At the r2SCAN level, a (130)-oriented surface of orthorhombic ScCuBaS$_3$ (No. 63) shows a γ$_{surf}$ of 0.46 J/m².
At the r2SCAN+rVV10 level, a (0001)-oriented surface of trigonal Bi$_2$Ge$_2$Se$_5$ (No. 164) shows a γ$_{surf}$ of 0.15 J/m².
At the r2SCAN level, a (111)-oriented surface of triclinic RuZr$_{16}$Pb$_{15}$O$_{48}$ (No. 1) (remark: perhaps lowered by a distortion) shows a γ$_{surf}$ of 0.84 J/m².
According to r2SCAN, the (111) surface of HfOsAs (F-43m) has a γ$_{surf}$ of 1.31 J/m².
According to rev-vdW-DF2, the (0001) surface of 2H-TaS2 (P63/mmc) has a γ$_{surf}$ of 0.19 J/m².
According to r2SCAN+rVV10, a (10-11)-oriented surface of hexagonal NaSiP (No. 186) (remark: may be polar) has a γ$_{surf}$ of 0.91 J/m².
At the r2SCAN level, a (10-10)-oriented surface of 312 MAX phase Ti$_3$GeC$_2$ shows a γ$_{surf}$ of 2.00 J/m².
According to r2SCAN, a (001)-oriented surface of monoclinic Ta$_2$TiZnO$_8$ (No. 3) has a γ$_{surf}$ of 1.80 J/m².
According to r2SCAN, the (001) surface of Lu12Y11AgO24(O2)12 (Cm) has a γ$_{surf}$ of 1.05 J/m².
At the r2SCAN level, a (10-1)-oriented surface of monoclinic InAg$_3$Ba$_4$ (No. 6) shows a γ$_{surf}$ of 0.45 J/m².
According to r2SCAN, the (100) surface of Ag8Ta3Nb4AsO24 (I4/mmm) has a γ$_{surf}$ of 0.98 J/m².
According to r2SCAN+U+rVV10, a (110)-oriented surface of monoclinic V$_3$Sr$_2$O$_9$ (No. 9) (remark: may be polar) has a γ$_{surf}$ of 0.97 J/m².
According to r2SCAN, a (21-30)-oriented surface of hexagonal Co$_3$Ta$_2$Si (No. 194) has a γ$_{surf}$ of 2.97 J/m².
According to r2SCAN, a (20-1)-oriented surface of thortveitite (Sc$_2$Si$_2$O$_7$) has a γ$_{surf}$ of 1.12 J/m².
At the r2SCAN+rVV10 level, the (010) surface of Cu2HgSnTe2S2 (P1) shows a γ$_{surf}$ of 0.44 J/m².
At the r2SCAN level, the (11-1) surface of Mg15HgCd8Te8Se16 (P1) shows a γ$_{surf}$ of 0.36 J/m².
At the r2SCAN level, the (101) surface of Ca8Ti7SiO24 (I4/m) shows a γ$_{surf}$ of 1.20 J/m².
According to r2SCAN, a (01-15)-oriented surface of rhombohedral Dy$_2$SeS (No. 160) has a γ$_{surf}$ of 0.89 J/m².
At the r2SCAN level, a (21-30)-oriented surface of hexagonal In$_3$AuPd$_5$ (No. 193) shows a γ$_{surf}$ of 1.27 J/m².
According to r2SCAN, a (120)-oriented surface of orthorhombic Zr$_6$ON$_2$ (No. 58) has a γ$_{surf}$ of 1.82 J/m².
At the r2SCAN+rVV10 level, a (10-10)-oriented surface of hexagonal Al$_2$Ni$_3$Ca (No. 191) (spin polarisation off) shows a γ$_{surf}$ of 1.96 J/m².
At the r2SCAN+rVV10 level, a (010)-oriented surface of orthorhombic Hg$_2$AgBS$_4$ (No. 31) shows a γ$_{surf}$ of 0.37 J/m².
At the r2SCAN level, the (100) surface of Nb7InGa24 (P4/mmm) shows a γ$_{surf}$ of 1.12 J/m².
According to r2SCAN, a (113)-oriented surface of orthorhombic Fe$_4$Tc (No. 69) has a γ$_{surf}$ of 2.64 J/m².
At the r2SCAN level, a (114)-oriented surface of tetragonal CaLi$_2$SiO$_4$ (No. 121) shows a γ$_{surf}$ of 1.30 J/m².
According to r2SCAN, a (101)-oriented surface of triclinic Sn$_7$Be$_8$SiAs$_{12}$P$_4$ (No. 1) (remark: may be polar) has a γ$_{surf}$ of 0.98 J/m².
At the r2SCAN level, a (010)-oriented surface of orthorhombic Cu$_8$As (No. 63) shows a γ$_{surf}$ of 0.99 J/m².
At the r2SCAN+rVV10 level, a (101)-oriented surface of tetragonal Al$_2$BeSiN$_4$ (No. 121) shows a γ$_{surf}$ of 3.28 J/m².
According to r2SCAN, a (013)-oriented surface of orthorhombic WIn$_2$O$_6$ (No. 19) has a γ$_{surf}$ of 1.24 J/m².
According to r2SCAN, a (112)-oriented surface of tetragonal Sc$_5$Sb$_4$S (No. 139) has a γ$_{surf}$ of 0.61 J/m².
At the r2SCAN level, a (101)-oriented surface of triclinic NbBa$_3$O$_6$ (No. 1) (another cut of the same face) (remark: may be polar) shows a γ$_{surf}$ of 0.68 J/m².
At the r2SCAN+rVV10 level, the (11-20) surface of 10H-SiC (P3m1) shows a γ$_{surf}$ of 3.30 J/m². Experiment gives SiC (phase not stated) a mean surface energy of 2.8 J/m² (ceramic).